DFT results

[DFT-r2SCAN] rhombohedral YMgPd₄In₂ [R3̄m] (remark: metallic, and in good metals electrons carry most of the heat): bulk over shear modulus = 3.27, longitudinal sound speed = 4.27 km/s, transverse sound speed = 1.99 km/s, mean sound speed = 2.24 km/s, Debye temperature = 255 K, minimum lattice thermal conductivity = 0.67 W/(m K)
[r2SCAN+rVV10] monoclinic AgTeSe₃ [C2/m]: bulk over shear modulus = 2.73, longitudinal sound speed = 2.63 km/s, transverse sound speed = 1.31 km/s, mean sound speed = 1.47 km/s, Debye temperature = 143 K, minimum lattice thermal conductivity = 0.31 W/(m K)
[DFT-r2SCAN] AgAu4 [I4/m] (remark: metallic, and in good metals electrons carry most of the heat): bulk over shear modulus = 5.99, longitudinal sound speed = 3.20 km/s, transverse sound speed = 1.18 km/s, mean sound speed = 1.34 km/s, Debye temperature = 154 K, minimum lattice thermal conductivity = 0.46 W/(m K)
[DFT-r2SCAN] tetragonal Ta₅Mn₃ [P4/mmm] (remark: metallic, and in good metals electrons carry most of the heat): bulk over shear modulus = 2.09, longitudinal sound speed = 5.19 km/s, transverse sound speed = 2.80 km/s, mean sound speed = 3.13 km/s, Debye temperature = 377 K, minimum lattice thermal conductivity = 0.98 W/(m K)
[r2SCAN+rVV10] triclinic GaSe₂ [P1̄]: bulk over shear modulus = 1.69, longitudinal sound speed = 2.92 km/s, transverse sound speed = 1.68 km/s, mean sound speed = 1.87 km/s, Debye temperature = 188 K, minimum lattice thermal conductivity = 0.40 W/(m K)
[DFT-r2SCAN] tetragonal YCu₂AlGe [I4mm] (remark: metallic, and in good metals electrons carry most of the heat): bulk over shear modulus = 2.05, longitudinal sound speed = 5.29 km/s, transverse sound speed = 2.88 km/s, mean sound speed = 3.21 km/s, Debye temperature = 372 K, minimum lattice thermal conductivity = 0.93 W/(m K)
[r2SCAN+rVV10] rhombohedral CsErS₂ [R3̄m]: bulk over shear modulus = 1.63, longitudinal sound speed = 4.08 km/s, transverse sound speed = 2.37 km/s, mean sound speed = 2.63 km/s, Debye temperature = 258 K, minimum lattice thermal conductivity = 0.53 W/(m K)
[r2SCAN+rVV10] triclinic C₅H₁₆N₂O₁₁S₂U [P1̄]: bulk over shear modulus = 2.25, longitudinal sound speed = 4.16 km/s, transverse sound speed = 2.20 km/s, mean sound speed = 2.46 km/s, Debye temperature = 355 K, minimum lattice thermal conductivity = 1.1 W/(m K)
[DFT-r2SCAN] triclinic La₅Y₁₁O₂₄ [P1]: bulk over shear modulus = 2.47, longitudinal sound speed = 6.27 km/s, transverse sound speed = 3.22 km/s, mean sound speed = 3.60 km/s, Debye temperature = 426 K, minimum lattice thermal conductivity = 1.1 W/(m K)
[r2SCAN+rVV10] C6H4Cl2CuN2 [P21/c]: bulk over shear modulus = 2.86, longitudinal sound speed = 3.27 km/s, transverse sound speed = 1.60 km/s, mean sound speed = 1.80 km/s, Debye temperature = 227 K, minimum lattice thermal conductivity = 0.65 W/(m K)
[DFT-r2SCAN] trigonal Ti₃CAsN [P3̄m1] (remark: metallic, and in good metals electrons carry most of the heat): bulk over shear modulus = 1.55, longitudinal sound speed = 8.29 km/s, transverse sound speed = 4.89 km/s, mean sound speed = 5.42 km/s, Debye temperature = 706 K, minimum lattice thermal conductivity = 1.9 W/(m K)
[DFT-r2SCAN] orthorhombic Y₄Pd₃Al [Pmm2] (remark: metallic, and in good metals electrons carry most of the heat): bulk over shear modulus = 3.25, longitudinal sound speed = 4.23 km/s, transverse sound speed = 1.98 km/s, mean sound speed = 2.23 km/s, Debye temperature = 233 K, minimum lattice thermal conductivity = 0.56 W/(m K)